{"formula": "hydroxylated hexagonal La2O3(0001), with 10.0 OH per nm²", "case": "band of the O-H stretch of hydrogen-bonded OH bonded to Hf and two La (one mode per cell) at the reacting site before the step O-HfCl3* + H2O → O-HfCl2(OH)* + HCl (earlier: HfCl4 binds at O-H and loses Cl as HCl), 1.2 nm² cell", "xc": "PBEsol", "remark": "not checked against measurements; one of several forms of this termination; rough, from few k-points", "sum of the two in-plane components of the infrared intensity per cell [km/mol]": 2300}
{"formula": "the gas-phase ligand exchange ScHCl2 + SiH4 → ScH2Cl + SiH3Cl", "xc": "CCSD(T)//ωB97X-D3(BJ)", "remark": "not checked against measurements", "ΔHr(T = 298 K) [kJ mol⁻¹]": 146.6}
{"formula": "N at a subsurface interstitial site of the Si-terminated C49-TiSi2(021) surface", "case": "axes a < c < b, 1.2 N atoms/nm², most stable site up to 2.37 Å deep", "xc": "rev-vdW-DF2", "remark": "the real surface would probably be partly covered by its own adatoms", "lowest of the three N normal-mode frequencies in a rigid host [cm-1]": 411, "N vibrational frequency (second highest of three modes, frozen lattice) [cm-1]": 557, "wavenumber ν̃ of the highest of three localised nitrogen vibrations in a static lattice [cm-1]": 641}
{"formula": "aluminum nitride (AlN)", "case": "(S_{N}–Sc_{Al}) defect complex, global-minimum configuration found for each charge state", "xc": "HSE06", "remark": "not checked against measurements", "ε(+1/0) − E_VBM at ΔV/V = -1.5% (hydrostatic) [eV]": 4.891, "ε(+1/0) − E_VBM at ΔV/V = +1.5% (hydrostatic) [eV]": 4.843, "thermodynamic transition level ε(+1/0) relative to the valence band maximum under -2% biaxial strain in the (001) plane [eV]": 4.981, "thermodynamic transition level ε(+1/0) relative to the valence band maximum under +2% biaxial strain in the (001) plane [eV]": 4.714, "Fermi level above EV at which the stable charge state changes between +1 and 0, for the lowest-energy defect orientation at -1% strain under uniaxial stress along [100] [eV]": 4.883, "Fermi level above EV at which the stable charge state changes between +1 and 0, for the lowest-energy defect orientation at +1% strain under uniaxial stress along [100] [eV]": 4.821}